Computed values

We ran r2SCAN+rVV10 on the band of the antisymmetric Si-H stretch of SiH2 bonded to Ge and Si (one mode per cell) at the reacting site before the step SiH2* → SiH* + H* (bridging neighbouring atoms of two dimers in one row (Si and Ge)) on Si(001)-2×1 without spectator adsorbates (in-plane cell area of 2.4 nm²) (remark: not checked against measurements; this method's intensities are noisy on Si and Ge, and weak ones by twofold or more) and found that its infrared band strength per cell for out-of-plane polarisation is 40 km/mol.

We ran r2SCAN on HSE06 geometries on P on Si's site next to interstitial H in Si2N2O (Cmc21) (charge +1, spin 1/2, about C1 symmetry, nucleus: Si with 1 O at 1.61 Å and 3 N at 1.71 to 1.78 Å, 2.88 Å from the atom with the most spin) (remark: this charge is never the stable one; the isotropic part lacks core polarization) and found that its A_iso(²⁹Si) is -1.62 MHz and its axial spin-dipolar term b of the ²⁹Si A-tensor (A∥ = a_iso + 2b) is -0.53 MHz.

We ran rev-vdW-DF2 on an ordered monolayer of the phosphonic acid C11H25O3P (R-PO(OH)2 → RPO3H* + ½ H2, R = undecyl) on unmodified copper (111) (4.55 × 10¹⁴ molecules/cm², 1 per cell) (remark: this kind of calculation missed its lab check; such changes were mostly too negative) and found that its ΔWF upon coating is -1.04 eV.

We ran RPBE//rev-vdW-DF2 on CH3* on Pt(111) (remark: the same calculation in rev-vdW-DF2 missed its lab check) and found that its E_ad (negative = bound) is -1.75 eV and its formation energy with CH4(g) and H2(g) as reference states is 0.62 eV.

We ran r2SCAN-D4/SMD//B3LYP-D4 on the aqueous Ga(OH)2(H2O)-OGa(OH)2(H2O) + H2PO4⁻ reaction (Ga–O cleavage, Ga2O3 cluster model) (explicit solvation by 3 further H2O, 1 mol dm⁻³ etchant, mechanism in which the metal first coordinates the new ligand) (remark: this method missed its lab check; the change with temperature is unreliable; the metal has fewer neighbors than in many solids, so may react far more easily than its film; the metal may hold too few waters; ωB97M-V's barriers on metals are below measured ones; forms with a further bridge, which can be much lower, were left out) and found that its log10 of the pseudo-first-order Eyring rate constant per bond in s⁻¹ at 80 °C and 1 mol/L etchant is 8.7 and its log10 of the pseudo-first-order Eyring rate constant per bond in s⁻¹ at 160 °C and 1 mol/L etchant is 9.5.

When a Zn atom (bonded to 4 O; 3.58 Å from the defect) at interstitial H (charge +1; as a hydroxyl; nearest metals Zn at 2.5 Å, Zn at 2.6 Å, In at 2.6 Å, In at 2.6 Å and Zn at 2.8 Å) in amorphous In-Zn oxide (In:Zn = 1:2) is calculated with LAK on r2SCAN geometries (remark: such values missed their lab check; a learned potential made the glass), the electric quadrupole interaction constant C_Q(⁶⁷Zn) is 19.6 MHz.

We ran r2SCAN on one F atom replacing one O atom in amorphous In-Ga-Zn oxide (In:Ga:Zn atomic ratio 2:1:1) (for E_F at the conduction band minimum and ½F2 and ½O2 reservoirs, at the oxygen site formerly bound to gallium at 1.86 and 1.90 Å and indium at 2.05 Å) (remark: a learned potential made the glass; not checked against measurements; one site in one model) and found that its ΔE_f (charge +1) is -1.23 eV.

We ran r2SCAN on an interstitial N2 molecule in amorphous InGaZnO4 of low density (5.24 g/cm³) (Fermi level at the conduction band minimum, against N2 gas) (remark: a learned potential made the glass; not checked against measurements; without dispersion) and found that its SD of E_f over sites next to voids (q = 0) is 0.11 eV.

We ran r2SCAN on the Si adatom on a C54 TiSi2(111) slab terminated by Si atoms (top atoms shifted to the lowest form found in the cut's own cell, with a the shortest axis and c the longest) (remark: not checked against measurements) and found that its effective energy of formation at 300 °C with respect to the bulk stoichiometric crystal is 0.76 eV.

When the reaction Co(Cp)* → Co(cyclo[CCHCHCHCH])* + H* on Si-terminated CoSi2(111) precovered with 2.0 Co(Cp) per nm² (in-plane cell area 1.49 nm²) is calculated with harmonic transition-state theory on RPBE//rev-vdW-DF2 (remark: only an estimate, as no saddle converged), the log10 of the forward rate constant in s⁻¹ at 200 °C is -8.9, the log10 of the forward rate constant in s⁻¹ at 300 °C is -5.1, the log10 of the forward rate constant in s⁻¹ at 400 °C is -2.4 and the log10 k_b (s⁻¹ per site, unit coverages) at 300 °C is -0.7.

When heavily zirconium-doped ZnO (P63mc, 2.78% of the zinc replaced, 1.2×10²¹ dopant atoms/cm³) (periodic dopants in the neutral charge state, lattice vectors of the r2SCAN-relaxed undoped host, spin-orbit effects omitted) is calculated with LAK on r2SCAN geometries (remark: not checked against measurements), the E_F − E_C is 1.599 eV.

When o-ZrO2:Ge (Pca2₁, 6.25% of cations) with the dopants filling successive neighbouring cation planes stacked along [010] (mechanically free, Zr30Ge2O64 cell, homogeneous polarization reversal along the pathway through the tetragonal polymorph) is calculated with r2SCAN+rVV10 (remark: not checked against measurements), the energy of the switched state relative to the initial state, with the dopant sites unchanged is 0.4 meV per formula unit and the half the switched polarization along c is 42.1 μC cm⁻².

When Cu_3/InP(110) (clean surface) is calculated with r2SCAN+rVV10 (remark: this method missed its lab check; reactions weren't searched for, so a lower one may exist), the energy of the surface-bond-breaking configuration relative to the lowest-energy intact configuration is -0.57 eV.

When the reaction NiCp(NO)* + O* → Ni(cyclo[CCHCHCHCH])(NO)* + OH* on Ni(111) is calculated with RPBE//rev-vdW-DF2 (remark: this method puts whole depositions too far uphill; a ligand is bound by another atom than usual), the ΔE of reaction with adsorbates at infinite separation is 0.39 eV.

When a Ga atom (bonded to 4 O; 3.37 Å from the defect) at an O vacancy holding one H (charge -1; as H on metal; the missing O was bonded to 3 Ga; nearest metals Ga at 1.5 Å, Ga at 1.6 Å, Ga at 2.1 Å, Ga at 2.7 Å and Ga at 3.4 Å) in amorphous InGaZnO_x (In/Ga/Zn molar ratio 1/4/1) is calculated with r2SCAN (remark: such values missed their lab check; a learned potential made the glass; metals trap two of the electrons, and in HSE06 such forms are almost never as stable as charge +1), the ⁷¹Ga NMR quadrupolar coupling parameter C_Q is -17.6 MHz and the electric-field-gradient (EFG) asymmetry η is 0.35.

We ran LAK + Boltzmann transport with a constant mean free path on Li8Pb3 (R-3m) (r2SCAN structure) (remark: the same calculation in r2SCAN missed its lab check; so anisotropic that a polycrystal's value can lie far from the mean) and found that its ordinary low-field Hall coefficient R_H for B ∥ a at 295 K (negative for electrons) is 0.384 ×10⁻¹⁰ m³/C, its normal Hall coefficient at 295 K in a weak magnetic field parallel to c (negative for n-type conduction) is 5.09 ×10⁻¹⁰ m³/C and its low-field ordinary Hall constant at 295 K, averaged over field directions (positive if hole-like) is 1.95 ×10⁻¹⁰ m³/C.

When (Li, Sc) co-doped layered hexagonal ZnO with 25% Li and 25% Sc on the cation sites, layers held flat (fully relaxed Zn24Li12Sc12O48 supercell, one special quasi-random structure) is calculated with r2SCAN+rVV10, the unit-cell volume per cation site is 22.89 Å³ and the c-to-a ratio is 1.249.

When the 180° DW on (10-10) in wurtzite-type Al0.870La0.130N (IDB* (zigzag) domain wall, one random supercell of 216 sites, no configurational averaging) is calculated with r2SCAN+rVV10, the average bond length of Al in the domain interior is 1.920 Å, the average bond length of La in the domain interior is 2.358 Å, the ⟨d(Al)⟩ at the DW is 1.909 Å and the ⟨d(La)⟩ at the DW is 2.369 Å.

We ran HSE06 on a C interstitial defect (C_{i}) in orthorhombic GeSe (remark: a charge may not be stable; a lower state may be missing; this method missed its lab check) and found that its (2+/+) charge transition level above the VBM is 0.29 eV and its (2+/+) charge transition level below the CBM is 1.06 eV.

We ran ωB97M-V//ωB97X-D3(BJ) on gaseous BH3(OH2) (name: aquatrihydridoboron) (remark: not checked against measurements; the ion is at best metastable) and found that its vertical electron detachment energy of the weakly bound anionic fragment complex is 0.53 eV.

We ran ωB97M-V/SMD//B3LYP-D4 on the reaction of the F⁻ anion with Ge(SiH3)(OH)2–SiH3 (model compound for SiGe) that cleaves the Ge–Si linkage in water (1 further explicit water, etchant at 1 mol/L, associative path) (remark: this method missed its lab check; the change with temperature is unreliable; with so few waters the separated reactants lie too high, so the etchant seems too reactive; ωB97M-V's barriers for Ge and SiGe are far above those from measured etch rates) and found that its Gibbs free energy of activation ΔG‡ at 80 °C for the greatest climb from the reactants or any previously reached minimum is 94.3 kJ mol⁻¹ and its log10 of the pseudo-first-order Eyring rate constant per bond in s⁻¹ at 80 °C and 1 mol/L etchant is -1.1.

We ran one-shot HSE06 on r2SCAN+rVV10 orbitals and geometries on a free-standing (011) film of 5 cation layers cut from polar orthorhombic (Pmn21) HfO2 (indexed on a 3.4 × 5.1 × 3.8 Å cell, with 4 H2O taken up on each face per 43 Å² cell, faces named by its polarization as cut) (remark: not checked against measurements; the film left that phase as it relaxed, and what it became depends on the search) and found that its surface excess energy per unit area relative to the parent crystal and gaseous H2O at 0 K, averaged over both sides is -0.652 J m⁻² and its ΔE vs. bulk m-phase (P21/c) and free H2O at 0 K is -40.7 meV per cation.

We ran CCSD(T)//ωB97X-D3(BJ) on the gas-phase reaction NH3 + cyclo[OSiH2OSiH2OSiH2OSiH2] → NH2SiH2OSiH2OSiH2OSiH2OH (second reactant: a molecular model of a siloxane ring of four Si; surface modeled: silica) (remark: not checked against measurements) and found that its Δ_rH(298 K) is 44.3 kJ mol⁻¹.

We ran PBEsol on a 6-atom Ag cluster on the bare α-Al2O3(0001) surface (before reaction with the surface) (remark: the same calculation in r2SCAN+rVV10 missed its lab check; the flat form isn't level) and found that its energy of the heaped or upright form less the flat-lying form is 0.45 eV.